* Al3Ir (P63/mmc, No. 194), free-standing [10-10] nanowire (d = 0.79 nm), 24 atoms per repeat, as Al18Ir6, 300 K, current along the wire: PBEsol on rescaled r²SCAN geometries (remark: not checked against measurements) ballistic Landauer conductance 3.72 G₀, specific ballistic conductance G_b/A 0.582 ×10¹⁵ S/m², ratio of ballistic conductance per cross-sectional area to that of the bulk 2.20, conductivity ratio σ/σ_bulk assuming equal, constant relaxation times 1.49
* Ru2Si (Pnma, No. 62), free-standing [100] nanowire (d = 0.87 nm), 24 atoms per repeat, as Ru16Si8, 300 K, current along the wire: RPBE on rescaled r²SCAN geometries (remark: not checked against measurements; partly reconstructed from the ideal cut) ballistic Landauer conductance 2.58 G₀, specific ballistic conductance G_b/A 0.331 ×10¹⁵ S/m², ratio of ballistic conductance per cross-sectional area to that of the bulk 0.661, conductivity ratio σ/σ_bulk assuming equal, constant relaxation times 0.668
* PtSi (Pnma), free-standing 0.95 nm diameter [001] nanowire, 28 atoms per repeat, as Pt14Si14, 300 K, current along the wire: DFT-r2SCAN (remark: not checked against measurements; partly reconstructed from the ideal cut; gapped, so only thermal carriers conduct and the value is very unsure) ballistic Landauer conductance 1.54 G₀, specific ballistic conductance G_b/A 0.168 ×10¹⁵ S/m², ratio of ballistic conductance per cross-sectional area to that of the bulk 0.429, conductivity ratio σ/σ_bulk assuming equal, constant relaxation times 0.121
* ScAl (Pm-3m, No. 221), free-standing [100] nanowire (d = 0.6 nm), 5 atoms per repeat, as Al3Sc2, 300 K, current along the wire: RPBE on rescaled r²SCAN geometries (remark: not checked against measurements; functionals differ widely on its moments) ballistic conductance G_b with E_F shifted by -0.2 eV 0.977 G₀, ballistic conductance G_b with E_F shifted by -0.1 eV 1.92 G₀, ballistic conductance G_b with E_F shifted by +0.1 eV 2.23 G₀, ballistic conductance G_b with E_F shifted by +0.2 eV 2.96 G₀
* Ta2Si (I4/mcm, No. 140), free-standing [001] nanowire (d = 0.49 nm), 6 atoms per repeat, as Ta4Si2, 300 K, current along the wire: RPBE on rescaled r²SCAN geometries (remark: not checked against measurements; very sensitive to the Fermi level; run without spin, though it may be magnetic) ballistic Landauer conductance 0.973 G₀, specific ballistic conductance G_b/A 0.389 ×10¹⁵ S/m², ratio of ballistic conductance per cross-sectional area to that of the bulk 0.783, conductivity ratio σ/σ_bulk assuming equal, constant relaxation times 0.453
* CoAl (Pm-3m, No. 221), free-standing [111] nanowire (d = 1.47 nm), 74 atoms per repeat, as Al37Co37, 300 K, current along the wire: RPBE on rescaled PBEsol geometries (remark: not checked against measurements; functionals differ widely on its moments; the k-mesh may miscount a channel) ballistic Landauer conductance 11.6 G₀, specific ballistic conductance G_b/A 0.510 ×10¹⁵ S/m², ratio of ballistic conductance per cross-sectional area to that of the bulk 1.21, conductivity ratio σ/σ_bulk assuming equal, constant relaxation times 0.524, relative contribution of the majority spin channel to the total ballistic conductance 46 %
* TiN (Fm-3m, No. 225), free-standing [110] nanowire (d = 1.84 nm), 84 atoms per repeat, as Ti42N42, 300 K, current along the wire: DFT-r2SCAN (remark: not checked against measurements; magnetic here, unlike the bulk, perhaps spuriously; the k-mesh may miscount a channel) ballistic conductance G_b with E_F shifted by -0.2 eV 13.0 G₀, ballistic conductance G_b with E_F shifted by -0.1 eV 11.2 G₀, ballistic conductance G_b with E_F shifted by +0.1 eV 14.7 G₀, ballistic conductance G_b with E_F shifted by +0.2 eV 16.4 G₀
* Al3Zr (I4/mmm), free-standing 0.56 nm diameter [110] nanowire, D023 structure, 8 atoms per repeat, as Al6Zr2, 300 K, current along the wire: RPBE on rescaled r²SCAN geometries (remark: not checked against measurements; partly reconstructed from the ideal cut) ballistic conductance G_b with E_F shifted by -0.2 eV 3.38 G₀, ballistic conductance G_b with E_F shifted by -0.1 eV 2.58 G₀, ballistic conductance G_b with E_F shifted by +0.1 eV 2.83 G₀, ballistic conductance G_b with E_F shifted by +0.2 eV 2.99 G₀
* Pt2Al3 (P-3m1, No. 164), free-standing [0001] nanowire (d = 0.44 nm), 5 atoms per repeat, as Al3Pt2, 300 K, current along the wire: DFT-r2SCAN (remark: not checked against measurements) ballistic Landauer conductance 1.01 G₀, specific ballistic conductance G_b/A 0.508 ×10¹⁵ S/m², ratio of ballistic conductance per cross-sectional area to that of the bulk 1.58, conductivity ratio σ/σ_bulk assuming equal, constant relaxation times 1.78
* TaSi2 (P6222), free-standing 0.59 nm diameter [2-1-10] nanowire, 9 atoms per repeat, as Ta3Si6, 300 K, current along the wire: PBEsol + non-self-consistent spin-orbit coupling on rescaled r²SCAN geometries (remark: not checked against measurements; partly reconstructed from the ideal cut; very sensitive to the Fermi level) ballistic conductance G_b with E_F shifted by -0.2 eV 2.83 G₀, ballistic conductance G_b with E_F shifted by -0.1 eV 1.63 G₀, ballistic conductance G_b with E_F shifted by +0.1 eV 1.03 G₀, ballistic conductance G_b with E_F shifted by +0.2 eV 1.71 G₀
* OsAl (Pm-3m, No. 221), free-standing [111] nanowire (d = 0.57 nm), 10 atoms per repeat, as Al5Os5, 300 K, current along the wire: PBEsol on rescaled r²SCAN geometries (remark: not checked against measurements; partly reconstructed from the ideal cut; functionals differ widely on its moments) ballistic conductance G_b with E_F shifted by -0.2 eV 2.68 G₀, ballistic conductance G_b with E_F shifted by -0.1 eV 2.27 G₀, ballistic conductance G_b with E_F shifted by +0.1 eV 2.35 G₀, ballistic conductance G_b with E_F shifted by +0.2 eV 1.86 G₀
* Ru2Al3 (I4/mmm, No. 139), free-standing [110] nanowire (d = 1.21 nm), 37 atoms per repeat, as Al22Ru15, 300 K, current along the wire: DFT-r2SCAN (remark: not checked against measurements; magnetic here, unlike the bulk, perhaps spuriously; functionals differ widely on its moments) ballistic conductance G_b with E_F shifted by -0.2 eV 4.63 G₀, ballistic conductance G_b with E_F shifted by -0.1 eV 4.90 G₀, ballistic conductance G_b with E_F shifted by +0.1 eV 6.12 G₀, ballistic conductance G_b with E_F shifted by +0.2 eV 6.08 G₀
* Al3Ti (I4/mmm), free-standing 0.94 nm diameter [110] nanowire, D022 structure, 24 atoms per repeat, as Al18Ti6, 300 K, current along the wire: PBEsol on rescaled r²SCAN geometries (remark: not checked against measurements) ballistic conductance G_b with E_F shifted by -0.2 eV 3.98 G₀, ballistic conductance G_b with E_F shifted by -0.1 eV 3.82 G₀, ballistic conductance G_b with E_F shifted by +0.1 eV 3.03 G₀, ballistic conductance G_b with E_F shifted by +0.2 eV 3.64 G₀
* Nb3Al (Pm-3n, No. 223), free-standing [111] nanowire (d = 0.77 nm), 24 atoms per repeat, as Al6Nb18, 300 K, current along the wire: PBEsol + non-self-consistent spin-orbit coupling on rescaled r²SCAN geometries (remark: not checked against measurements; functionals differ widely on its moments; very sensitive to the Fermi level) ballistic conductance G_b with E_F shifted by -0.2 eV 4.92 G₀, ballistic conductance G_b with E_F shifted by -0.1 eV 5.66 G₀, ballistic conductance G_b with E_F shifted by +0.1 eV 2.30 G₀, ballistic conductance G_b with E_F shifted by +0.2 eV 1.65 G₀
* Re (P63/mmc, No. 194), free-standing [0001] nanowire (d = 0.46 nm), 5 atoms per repeat, 300 K, current along the wire: PBEsol on rescaled r²SCAN geometries (remark: not checked against measurements; the relaxation wasn't fully converged; very sensitive to the Fermi level) ballistic conductance G_b with E_F shifted by -0.2 eV 1.73 G₀, ballistic conductance G_b with E_F shifted by -0.1 eV 1.26 G₀, ballistic conductance G_b with E_F shifted by +0.1 eV 1.56 G₀, ballistic conductance G_b with E_F shifted by +0.2 eV 3.25 G₀